Within r2SCAN+rVV10, a MoN (10$\bar{1}$0) (P6$_3$mc)/Pt$_2$Si (100) (I4/mmm) stack is found to have a work of separation of 2.63 J/m², a shortest distance across of 2.05 Å and a contact potential of -1.16 eV.

the Ni$_2$Si/InAs (110) interface was studied in r2SCAN with HSE06 band edges (remark: this method failed a lab check: a barrier's change between two contacts on one III–V crystal; this method failed a lab check: a barrier's change between two nitrides or other such compounds on Si or Ge), where its electron barrier equals -0.423 eV and its hole barrier equals 0.672 eV.

the LaOCl (001) (P4/nmm)/Cu$_2$ZnGeTe$_4$ (001) (I$\bar{4}$) heterojunction was studied in r2SCAN+rVV10 with HSE06 band edges, where its valence offset (film less substrate) equals -2.54 eV and its conduction offset (film less substrate) equals 2.68 eV.

Within r2SCAN+rVV10, a Bi$_2$O$_2$Se (112) (I4/mmm)/AgCd$_2$GaS$_4$ (110) (Pmn2$_1$) stack is found to have a work of separation of 0.580 J/m², a shortest distance across of 2.31 Å and an interface dipole of -1.30 eV.